Calculated properties

Compound & Symmetry & Functional & Remark & Formation energy [eV/atom] & lab value \\
\hline
rhombohedral ordered PbSe$_{0.75}$Te$_{0.25}$ & R$\bar{3}$m & GGA-PBE & doubtful: it includes the strain energy of another functional's geometry & -0.51 & - \\
CaSnO3 & R-3 & TPSS & doubtful: it includes the strain energy of another functional's geometry & -2.39 & - \\
rhombohedral HgZnSTe & R3m & GGA-PBEsol & - & -0.26 & - \\
tetragonal Pb$_2$BiTaO$_6$ & P4/mmm & GGA-PBEsol & - & -1.58 & - \\
monoclinic LuV$_3$O$_9$ & P2$_1$/m & PBE+U & - & -2.64 & - \\
trigonal Ba$_2$OTe & P3m1 & GGA-PBE & - & -1.79 & - \\
trigonal In$_2$GaAs$_2$Sb & P3m1 & SevenNet-l3i5 (machine-learned potential) & - & -0.18 & - \\
Pb2HfZrO6 & I4/m & GGA-PBE & doubtful: it includes the strain energy of another functional's geometry & -2.56 & - \\
Ni5CoOsMn & Pmm2 & r²SCAN & doubtful: it includes the strain energy of another functional's geometry & 0.00 & - \\
Ga4C & Pm-3m & MS2 & - & 0.68 & - \\
monoclinic CoPtAl$_5$ & Cm & r²SCAN & doubtful: it includes the strain energy of another functional's geometry & -0.36 & - \\
cubic Sr$_2$TiGeO$_6$ & Fm$\bar{3}$m & SevenNet-l3i5 (machine-learned potential) & - & -2.70 & - \\
LiAlBr4 & Cmmm & r²SCAN & doubtful: it includes the strain energy of another functional's geometry & -1.47 & - \\
spinel Co3Se4 & Fd-3m & GGA-PBE & - & -0.29 & Co0.75Se (alloy, γ): formation enthalpy = -71.4 kJ/mol (873 K result recalculated to 298 K with estimated heat capacity, isopiestic vapour pressure) \\
trigonal CdMg$_5$Se$_6$ & P3m1 & GGA-PBEsol & - & -1.11 & - \\
monoclinic Fe$_3$NiP$_4$ & Cm & GGA-PBE & - & -0.36 & - \\
In2GaSb2As & P3m1 & GGA-PBEsol & - & -0.10 & - \\
orthorhombic AsNbSe$_4$ & Cmmm & PET-OMat-S (machine-learned potential) & - & -0.23 & - \\
AuGaAl2Sb4 & Cm & GGA-PBE & - & -0.06 & - \\
trigonal Sr$_3$TiV$_2$O$_9$ & P$\bar{3}$m1 & PBE+U & - & -3.09 & - \\
orthorhombic ordered Sn$_{0.125}$Ge$_{0.875}$ & Pmm2 & PET-OMat-S (machine-learned potential) & - & 0.02 & - \\
rhombohedral ordered Ga$_{0.5}$Al$_{0.5}$Sb & R3m & GGA-PBE & - & -0.17 & - \\
BaSrRu2O6 & Amm2 & GGA-PBE & doubtful: it includes the strain energy of another functional's geometry & -1.69 & - \\
TiHfS4 & P-3m1 & PBE+D3(BJ) & - & -1.53 & - \\